* triclinic C$_{16}$H$_{24}$B$_{2}$P$_{2}$ [P-1]: r2SCAN+rVV10 E$_{hull}$ 151 meV/atom, cohesive energy of the solid 4.59 eV/atom, density ρ 1.22 g/cm³
* Zn5GaAl6 [P2/m]: DFT-r2SCAN main component V$_{zz}$ of the EFG tensor at Ga -1.82 ×10²¹ V/m², electric field gradient asymmetry η at the gallium nucleus 0.06, abs(C$_{Q}$) for Ga 7.51 MHz, highest Ga NQR frequency 3.76 MHz
* CrAsO4 [Pnma]: r2SCAN+U site-averaged Cr spin moment (incl. induced contributions) 3 Bohr magnetons
* monoclinic Sr$_{2}$ZrTaO$_{6}$ [C2/m]: DFT-r2SCAN hyperbolic bandwidth 0.00 eV, mean imaginary part of the interband dielectric function from 800 to 2500 nm 0.07
* monoclinic Cs$_{3}$Sc$_{2}$NpTe$_{6}$ [C2/m]: r2SCAN+rVV10 largest local spin moment inside an integration sphere 3.83 Bohr magnetons
* triclinic Fe$_{5}$Nb(PO$_{4}$)$_{6}$ [P1]: r2SCAN+U total magnetic moment per atom 0.14 Bohr magnetons per atom
* orthorhombic GaCr$_{2}$V$_{2}$S$_{8}$ [Imm2]: DFT-r2SCAN nearest-neighbour Ga–S distance 2.29 Å, nearest-neighbour V–S distance 2.30 Å, nearest-neighbour Cr–S distance 2.34 Å
* tetragonal Ta$_{4}$Ru$_{5}$Sn [P4/mmm]: DFT-r2SCAN Re(ε) at 633 nm 15, ε$_{2}$ at 633 nm 19
* monoclinic C$_{16}$H$_{10}$AgClN$_{2}$O$_{4}$ [Pc]: r2SCAN+rVV10 effective hole mass along the crystallographic c axis 2.0 mₑ
* cubic InGa$_{2}$Sn$_{3}$ [Pn-3m]: DFT-r2SCAN unscreened Drude plasma energy 7.34 eV, lowest bulk plasmon energy 12.74 eV, negative of the ratio of the real to the imaginary part of the permittivity at 633 nm 1.2, solar-weighted absorptance of an optically thick sample 19 %, visible light transmittance of a 10 nm film 18 %, mean imaginary part of the interband dielectric function from 800 to 2500 nm 52
* monoclinic K$_{3}$IrF$_{7}$ [Cm]: DFT-r2SCAN electron DOS effective mass 24 mₑ, conduction-band effective DOS at room temperature 3e+21 cm⁻³, ΔE to next CB (same spin) 2.86 eV, energy separation to the opposite-spin conduction band minimum 2.51 eV, effective mass of a hole (m*$_{h}$) 47 mₑ, m$_{dh}$* 13 mₑ
* CdCrF5 [C2/c]: r2SCAN+U shifted to the HSE06 gap long-wavelength index of refraction 1.53, high-frequency dielectric constant ε$_{∞}$ 2.33, index of refraction at 589 nm 1.54, double refraction at long wavelengths 0.043, birefringence at 589 nm 0.046, Abbe number V$_{d}$ 63
* RaGdAgTe3 [Cmcm]: DFT-HSE06 calculated bandgap 1.40 eV
* Cs2PbCdBr6 [Fm-3m]: r2SCAN+rVV10 electron DOS effective mass 0.70 mₑ, conduction-band effective DOS at room temperature 1.5e+19 cm⁻³, energy separation to the next conduction band 2.52 eV, effective mass of a hole (m*$_{h}$) 0.59 mₑ, m$_{dh}$* 1.7 mₑ, valence band effective density of states N$_{v}$ at room temperature 5.7e+19 cm⁻³
* CaYSe2F [P4/nmm]: r2SCAN shifted to the HSE06 gap calculated absorption edge offset above E$_{g}$ 0.18 eV, direct-transition absorption onset at α = 10 × 10⁴ cm⁻¹ 3.30 eV, direct absorption coefficient at 589 nm 0.80 per μm, photovoltaic efficiency limit of a 0.5 μm film from direct optical transitions 7.2 %
* AuGeSi [Amm2]: DFT-r2SCAN per-atom electron population of the occupied Si(3p) states 2.8, centroid of the occupied Si 3p PDOS (E$_{F}$ = 0) -4.13 eV